Computed values

isolated Rh adatom at the A-type step (square microfacet) of Al(111) / RPBE (remark: the same calculation in r2SCAN+rVV10 missed its lab check on metal adatoms; the adatom is metastable, as it's lower once it enters or rearranges the surface) / ΔE_ads at the bottom of the step, from the free atom (negative for exothermic adsorption) -6.229 eV
a single Bi adatom at a close-packed step of Ir(100) / r²SCAN+rVV10 (remark: this method missed its lab check on metal adatoms) / ΔE_ads at the bottom of the step, from the free atom (negative for exothermic adsorption) -5.392 eV
a single Al adatom at an A step (with a square microfacet) of Ag(111) / RPBE (remark: the same calculation in r2SCAN+rVV10 missed its lab check on metal adatoms; the adatom is metastable, as it's lower once it enters or rearranges the surface) / ΔE_ads at the bottom of the step, from the free atom (negative for exothermic adsorption) -2.893 eV
a single Mg adatom at an A step (with a square microfacet) of Zn(0001) / DFT-PBEsol (remark: the same calculation in r2SCAN+rVV10 missed its lab check on metal adatoms) / ΔE_ads at the bottom of the step, from the free atom (negative for exothermic adsorption) -1.707 eV
Cr/Au(111) (single adatom, B step, triangular microfacet) / DFT-PBEsol (remark: the same calculation in r2SCAN+rVV10 missed its lab check on metal adatoms) / ΔE_ads at the bottom of the step, from the free atom (negative for exothermic adsorption) -3.464 eV